Calculated properties

formula; symmetry; functional; formation enthalpy [eV atom⁻¹]
FeMn4Ge; Cmmm; r²SCAN; -0.08
Al6Fe6La; Immm; r²SCAN; -0.26
C11H8Cl4N3ORe; P-1; r2SCAN+rVV10; -0.19
Ni17Ge4Se4; P4mm; r2SCAN+rVV10; -0.28
TaCo3; R-3m; r²SCAN; -0.08
Cu2AgBaCl6; P-1; r2SCAN+rVV10; -1.37
Ga4Pd6La; P-6m2; r²SCAN; -0.80
Cs2CuSbCl6; Fm-3m; r2SCAN+rVV10; -1.56